Ce-doped {Ca8Y4}[Mg4Al2Sc2](Si12)O48 by VASP (PBE) => cell constant of the host material (a) 12.157 Å, E_em 2.314 eV, vibronic bandwidth (300 K) 230 meV